Simulation summary

- Ba3SrGa3Al3O12Te (space group R3), temperature: 300: Boltzmann equation in PET-MAD, on a structure that the potential relaxed and DFT didn't direction-averaged lattice thermal conductivity at 300 K from the phonon BTE with a machine-learning interatomic potential 1.33 W/(m·K), maximum directional lattice thermal conductivity κ_lat at T = 300 K (BTE with MLIP force constants) 1.59 W/(m·K), LTC in the most thermally resistive direction at 300 K from the phonon Boltzmann equation with MLIP force constants 1.20 W/(m·K), ratio of κL along the most conductive direction to that along the least conductive at 300 K (Boltzmann transport, ML interatomic potential) 1.33, Tr(κL)/3 of the isotope-pure crystal at 300 K from the phonon Boltzmann equation with an ML interatomic potential 1.33 W/(m·K), average phonon linewidth as a percentage of frequency at 300 K from a BTE calculation with a machine learning potential (MLP) 3.26 %